Calculated properties

Formula; Space group; Case; Functional; Remark; Result
TiPtPd; Pnma; -; HISS; -; density of states within about 0.4 eV of the Fermi level 0.402 states/eV per atom
K2HOBr; P21/m; (010) surface, 4.2 Å film; MACE-MPA-0 (machine-learned potential); -; surface energy 0.26 J/m²
monoclinic RuAg2S2F4; C2/m; -; rev-vdW-DF2; -; "density of states within about 0.4 eV of the Fermi level 0.385 states/eV per atom; spin polarisation near the Fermi level -41.91 %; largest spin moment on one atom 0.997 μB"
cubic HfS2 (hafnium disulfide); Fd-3m; (001) surface, 12.8-Å-thick slab; hybrid DFT (HSE06); -; "mean distance to the nearest neighbour 2.492 Å; distance between the film's outermost nuclei 10.75 Å; shortest distance between two atoms 2.429 Å"
Hf5ZrC3N3; Amm2; -; rMS-RPBEl; doubtful: it includes the strain energy of another functional's geometry; energy of formation -1.37 eV per atom
LaBiIn2O6; Pmn21; -; PBEsol+D3; doubtful: it includes the strain energy of another functional's geometry; energy of formation -2.09 eV per atom
rhombohedral CdHgZn5Te7; R3m; neutral vacancy on the Zn sublattice (site 1 of 5), 42-atom host supercell; DFT (r2SCAN); -; "mean outward shift of the defect site's first shell of neighbours -0.103 Å; largest shift of a host atom 0.148 Å"
CrIr5; P4/mmm; -; hybrid DFT (HSE06); -; density of states within about 0.2 eV of the Fermi level 0.633 states/eV per atom
MgPd2Cu; I4/mmm; Pt substituting for Pd (site 1 of 2), 1 in 16; DFT (PBEsol); -; substitution energy -0.12 eV
trigonal Ca3Pd2In3Ge; P31m; neutral In-on-Ca antisite defect, pure-element reservoirs, 27-atom supercell; DFT (LDA); doubtful: it includes the strain energy of another functional's geometry; defect formation energy 1.39 eV
La3YGa4; P4/mmm; -; DFT (PBEsol); -; density of states within about 0.4 eV of the Fermi level 0.635 states/eV per atom
orthorhombic LiMg2InSe4; Ama2; -; hybrid DFT (HSE06); -; "onset of strong absorption (10 per μm) 3.542 eV; reflectance at 589 nm 16.16 %; refractive index at 589 nm 2.344; extinction coefficient at 589 nm 0.001; refractive index at 193 nm 2.661; extinction coefficient at 193 nm 1.490"